Calculated properties

rev-vdW-DF2 gives Ru(chd) adsorbed on Ru(0001) (chd: 1,3-cyclohexadiene) a net Bader charge of the adsorbate of 0.14 e, a work function shift on adsorption at 1 adsorbate per 1.02 nm² of -1.03 eV and a largest harmonic frequency of the adsorbed species of 3093 cm⁻¹.